Within DFT (r2SCAN), a near-interface Si dangling bond backed by three N, Si3N4 on the polar faces of Al0.25Ga0.75N (5.1 Å deep in a-Si3N4 on N-face Al0.25Ga0.75N (000-1), interface 2) (remark: one site in one model; the glass itself may hold the carrier; the same calculation in HSE06 missed its lab check) is found to have a transition level above valence band of Al0.25Ga0.75N (0/-1) of 2.65 eV.